Calculated properties

## second transition state in the aqueous cleavage of the Si-O bond of Si(OH)2F-OSiH3 (a cluster model of SiO2) by acid hydrolysis with H3O⁺, no further explicit waters, etchant at 1 mol/L, associative path; at this point: Si-O breaks
B3LYP-D4/C-PCM results
Si-O distance (bond to the leaving group): 3.013 Å
magnitude of the imaginary frequency: 61 cm-1

## NiAl(110) (clean surface), reaction MoCl5 → MoCl4* + Cl* at a full inhibitor layer of aniline (bound by aniline → C6H6N* + ½ H2; 4.3 per nm²), cell footprint 0.92 nm², gas pressure set to 10 Pa
transition-state theory on r2SCAN+rVV10 results
remark: not checked against measurements; from a constrained structure, not a true saddle; the adsorbed precursor is ionized, so this holds only at about one per cell; the inhibitors move aside, over an unknown barrier; the product can fall back, so it assumes a further step that takes 1 s; the top may be a constrained point on the way into the layer; with estimated vibrations
log10 of the net rate per site in s⁻¹, ignoring competing reactions (250 °C): -12.1
log10 of the net rate per site in s⁻¹, ignoring competing reactions (400 °C): -9.5
log10 of the net rate per site in s⁻¹, ignoring competing reactions (550 °C): -9.4

## 2×1-reconstructed Si(100) slab with both atoms of every dimer singly F-terminated, C atom (in C7H5CoO2; bonded to O and Co, and to Si of the surface) of reacted CoCp(CO)2 (inserted into a surface Si-Si bond), surface coverage 0.85 nm⁻²
HSE06 ΔSCF on r2SCAN+rVV10 geometries results
remark: not checked against measurements; other products may be lower
core-level C 1s binding-energy shift (relative to C bonded to O and Co in gaseous CoCp(CO)2): -2.44 eV

## aqueous [Co(C2H7NO)(H2O)4]²⁺, octahedral, quartet, ligand bound by 1 alcohol OH and 1 amine N, protonated at coordinated alcohol O; ligand, in any protonation state: ethanolamine
B3LYP-D4/C-PCM with no outer waters results
highest harmonic wavenumber: 3830 cm-1

## amorphous Ga2O3, O atom (bonded to 3 Ga; 3.41 Å from the defect) at an O vacancy holding two H (charge +2; as one H on metal and a hydroxyl; the missing O was bonded to 3 Ga; nearest metals Ga at 1.8 Å, Ga at 1.8 Å, Ga at 2.6 Å, Ga at 3.1 Å and Ga at 3.5 Å)
DFT (r2SCAN) results
remark: not checked against measurements; a learned potential made the glass; without the cell's charged background, about 0.2 eV higher per unit of positive charge; with the core hole its sign may differ
initial-state O 1s binding-energy shift (relative to its element's mean in the defect-free film): -0.20 eV
initial-state O 1s binding-energy shift (relative to the same atom without the defect): 0.38 eV

## Y-O bond breaking by H2O2(aq), without O-O scission, in Y2O3 modeled as an YF2(H2O)-OY(OH)2(H2O) cluster, explicit solvation by 3 further H2O, 1 mol dm⁻³ etchant, mechanism in which the metal first coordinates the new ligand
ωB97M-V/C-PCM//B3LYP-D4 results
remark: this method missed its lab check; the change with temperature is unreliable; the metal has fewer neighbors than in many solids, so may react far more easily than its film; the metal may hold too few waters; ωB97M-V's barriers on metals are below measured ones; forms with a further bridge, which can be much lower, were left out
log10 of the Eyring rate per bond in s⁻¹ (80 °C, 1 mol/L of etchant): 4.4

## perovskite CaTiO3, (111) film at +2% biaxial strain, space group Pc, pseudocubic axes a ≤ b ≤ c
DFT (LDA) results
remark: not checked against measurements
mean polar displacement of Ti along a: 0.017 Å
mean polar displacement of Ti along b: 0.017 Å
mean polar displacement of Ti along c: 0.045 Å

## tungsten silicide (I4/mmm, #139), C11b-type, uniaxial deformation normal to the (001) plane, zero transverse strain
DFT (r2SCAN) results
lowest phonon frequency (over a small supercell's wavevectors without the translations, negative if imaginary, at 6% tensile strain): 3.07 THz
lowest phonon frequency (over a small supercell's wavevectors without the translations, negative if imaginary, at 9% tensile strain): 1.61 THz

## isolated slab with 8 metal-atom layers built from bulk ferroelectric Pca21 HfO2 in the (011) orientation, bulk P ∥ c, 1×2 cell, 1 × [OH⁻(ads) on the +P face, H⁺(ads) on the −P face] per 74 Å² cell
r2SCAN+rVV10 results
remark: not checked against measurements
mean bond length of OH bound to 1 cation (at the polarization's positive face): 1.94 Å
mean Bader charge of OH bound to 1 cation (at the polarization's positive face): -0.64 e

## amorphous SiO2 with 4.1 × 10¹⁴ F atoms/cm², etch step (*O)2SiF2 + HF(g) → (*O)SiF3 + *OH (HF breaking the Si-O back bond), attack on the 1.61 Å bond of the Si with pre-reaction bonds to F (1.56, 1.58 Å) and O (1.60, 1.61 Å), in a cell of 1.45 nm²
transition-state theory on HSE06-D3(BJ)//r2SCAN+rVV10 with a ωB97M-V cluster correction results
remark: r2SCAN+rVV10 missed its lab check on barriers; one patch of a glass that a learned potential made; one site of one small amorphous model; the surface is metastable, as it has a lower form
log10 of the rate of crossing the barrier in s⁻¹ (from the gas at 1 Torr, per free site, 25 °C): -11.7
log10 of the rate of crossing the barrier in s⁻¹ (from the gas at 1 Torr, per free site, 250 °C): -5.7
log10 of the rate of crossing the barrier in s⁻¹ (from the gas at 1 Torr, per free site, 600 °C): -2.5
log10 of the rate constant of crossing the barrier in s⁻¹ (from the adsorbed state, 25 °C): -5.2
log10 of the rate constant of crossing the barrier in s⁻¹ (from the adsorbed state, 250 °C): 2.1

## cerium-doped HfO2 in the polar Pca2_1 phase, Ce on 12.5% of cation sites, cell and ions relaxed to zero stress, single Hf28Ce4O64 SQS cell, single-domain state, 1 along the long axis, 3 along P measured from the fluorite phase
hybrid DFT (HSE06) results
remark: not checked against measurements
piezoelectric constant e33: -1.43 C/m²
piezoelectric constant e31: -1.85 C/m²
piezoelectric constant e32: -1.40 C/m²
piezoelectric constant e15: -0.28 C/m²
piezoelectric constant e24: 0.54 C/m²

## beta-trisilicon tetranitride, S substituting for N (SN), defect charge -3, N site with CN = 3, host d(N–Si) = 1.73–1.74 Å
DFT (r2SCAN) results
Bader charge of N (one atom 3.4 Å from the defect's centre): -2.29 e
Bader charge of N (mean over 3 atoms 3.5 Å from the defect's centre): -2.31 e
Bader charge of Si (one atom 3.9 Å from the defect's centre): 3.07 e
Bader charge of N (one atom 4.0 Å from the defect's centre): -2.32 e

## Ru(0001), with a quarter layer of O in hcp hollows (2×2), (dimethylamino)trimethylsilane adsorbed, 1.01 nm² cell
rev-vdW-DF2//r2SCAN+rVV10 results
remark: not checked against measurements
molecular adsorption energy (negative if bound): -0.91 eV

## (Ga, Ta) co-doped rutile TiO2 with 1 Ga and 1 Ta on Ti sites in 8 formula units, space group Cm, lowest-energy configuration sampled, fully relaxed at zero pressure, a ≤ b in the parent rutile frame
DFT (PBEsol) results
remark: not checked against measurements; the cell is polar, so this may be a frozen ferroelectric's response; undoped rutile TiO2 comes out much too soft; includes local shifts around the defects
ionic polarization from formal charges: 6.6 μC/cm²

## gaseous RuCpI(CO)2
ωB97M-V//PBE0-D3(BJ) results
ground-state spin multiplicity: 1

## amorphous InZnO_x (In/Zn = 1/5), O atom (neighbours Zn at 1.94 Å (which has 4 O), Zn at 2.00 Å (4 O), Zn at 2.09 Å (5 O), In at 2.17 Å (5 O)), undefected host, quenched structure no. 2
DFT (r2SCAN) results
remark: not checked against measurements; a learned potential made the glass
initial-state O 1s binding-energy shift (relative to its element's mean in the defect-free film): 0.20 eV

## the gas-phase dissociative electron attachment e⁻ + W(tBu)Cl5 → W(tBu)Cl4 + Cl⁻
B2GP-PLYP-D3(BJ)//ωB97X-D3(BJ) results
remark: not checked against measurements
thermochemical threshold energy at 0 K: -1.42 eV

## adsorbed SnCl4 on the hydroxylated (-111) surface of monoclinic ZrO2, with 4.5 bridging OH groups per nm², molecularly adsorbed at 0.75 per nm²
r2SCAN+rVV10 results
remark: not checked against measurements; a bond of the surface opens
adsorption energy (negative if bound): -2.75 eV

## Rh(111) with a terrace O coverage of 1.0 nm⁻², etch step *Rh + *O → RhO(g) (the Rh is an adatom, and takes O from the terrace), lateral cell area of 0.99 nm²
transition-state theory on rev-vdW-DF2//r2SCAN+rVV10 results
remark: not checked against measurements; its electronic state is in doubt; r2SCAN+rVV10's magnetism here may be an artefact; the products lie above the transition state
log10 of the rate constant of crossing the barrier in s⁻¹ (25 °C): 7.1
log10 of the rate constant of crossing the barrier in s⁻¹ (250 °C): 9.6
log10 of the rate constant of crossing the barrier in s⁻¹ (600 °C): 10.9

## the gas-phase dissociative electron attachment e⁻ + La(OMe) → La⁻ + OCH3
ωB97M-V//ωB97X-D3(BJ) results
remark: not checked against measurements; an atom's spin-orbit lowering may be too small
thermochemical threshold energy at 0 K: 4.70 eV

## amorphous InGaO_x (In/Ga = 1/1), O atom (bonded to 2 In and 1 Ga; 3.05 Å from the defect) at interstitial H (charge +1; as a hydroxyl; nearest metals Ga at 2.4 Å, Ga at 2.5 Å, In at 2.5 Å, In at 2.6 Å and Ga at 3.1 Å)
LAK on r2SCAN geometries results
remark: such values missed their lab check; a learned potential made the glass
quadrupole coupling C_Q of ¹⁷O: 5.28 MHz

## glassy Al2O3, reaction Al-O + H2S → Al-SH + H-O of one molecule with one Al-O bond, lowest obtained in a survey of bonds of the same type
r2SCAN+rVV10 results
remark: this method missed its lab check on reaction energies; a learned potential made the glass; the search is unsure in glasses with a metal; the attacked bond doesn't fully break
reaction energy (from the free gas and the empty glass, negative if favourable): 0.09 eV

## single gas-phase pair of neutral Mn and Rb atoms, ΔE = E_pair − ΣE_atom, lowest electronic state identified
scalar-relativistic r2SCAN results
remark: not checked against measurements
interaction energy (0.25 Å apart): 9586.9 eV
interaction energy (0.3 Å apart): 6335.9 eV
interaction energy (0.35 Å apart): 4268.7 eV
interaction energy (0.4 Å apart): 2921.4 eV
interaction energy (0.45 Å apart): 2078.4 eV
interaction energy (0.5 Å apart): 1528.2 eV

## dissociative attachment process e + TaO2H → H⁻ + TaO2 in the gas phase
PBE0-D3(BJ)//ωB97X-D3(BJ) results
remark: not checked against measurements
thermochemical threshold energy at 0 K: 2.31 eV